When an O atom (bonded to 3 Ga; 3.39 Å from the defect) at an O vacancy (charge 0; the missing O was bonded to 1 In, 1 Ga and 1 Zn; nearest metals In at 1.5 Å, Zn at 1.7 Å, Ga at 2.7 Å, Zn at 2.9 Å and Zn at 3.5 Å) in InGaZnO4 in a low-density amorphous state at 4.75 g/cm³ is calculated with DFT (r2SCAN) (remark: not checked against measurements; a learned potential made the glass; includes a lasting rearrangement of the glass; with the core hole its sign may differ), the O 1s XPS binding energy shift (initial-state approximation) referenced to the mean of all O sites in the defect-free film is 0.06 eV and the O 1s binding energy shift without final-state effects, relative to the same atom in the absence of the defect is -0.45 eV.